Calculated properties

According to r²SCAN, 1T-rhodium ditelluride (space group #164) has a root-mean-square Fermi speed ⟨v_F²⟩^(1/2) of 7.09 10⁵ m/s, a plasma frequency ω$_{p}$ along a of 5.82 eV, an unscreened plasma frequency along b of 5.82 eV and an ω$_{p}$ (E ∥ c) of 4.41 eV.
According to r²SCAN, LiHoSe$_{2}$ (space group #166) has a ΔE$_{f}$ of -2.0 eV per atom.